Simulation summary

- GeCl3F3Si (C2/m, monoclinic): HSE06+D3 computed energy gap 6.41 eV
- MgAsP (C222), +2.25% shear strain between [001] and [010]: DSH computed energy gap 1.80 eV
- KLaHf2O6 (Amm2, orthorhombic), relaxed from the Cm phase: PBEsol computed energy gap 3.48 eV
- HfZrTaSe6 (P3m1, trigonal), +1% (0001) biaxial strain: r2SCAN+D3(BJ) computed energy gap 0.00 eV
- SiGe4 (R-3m), at 1.5 GPa: GW (G0W0@HSE06) computed energy gap 0.98 eV; vs lab value: Ge0.8Si0.2 (alloy, Fd-3m) at ambient pressure: band gap = 0.86 eV (single crystal)
- AuCdAlTe3 (Cm): HSE06 computed energy gap 0.75 eV
- CaZnBiSb (I4/mmm, tetragonal), at the lattice parameters of SrZnBiSb: HSE06 computed energy gap 0.00 eV
- Pb3CdS2Se2 (R3m), -1.5% biaxial strain in the (11-20) plane: r2SCAN computed energy gap 0.82 eV
- AuAg2Te2 (C2/m), -2.4% biaxial strain in the (010) plane: mBEEF computed energy gap 0.00 eV
- WTa3Se8 (P-6m2, hexagonal): LDA computed energy gap 0.00 eV
- C4H10O (P1, triclinic), pressure: 3 GPa: DD-PBE0 computed energy gap 10.06 eV
- Al5Zn (Pmma): HSE06 computed energy gap 0.00 eV
- Rb2PdNiH6 (P-3m1, trigonal): HSE06 computed energy gap 0.68 eV
- AgHF2 (P6_3/mmc, hexagonal), +1.6% (0001) biaxial strain: HSE06 computed energy gap 3.73 eV
- Sr2TeI2 (R-3m): LDA computed energy gap 2.80 eV
- Pb2CdSnTe4 (R3m, rhombohedral), uniaxially strained by -1.5% along [0001]: TASK computed energy gap 0.72 eV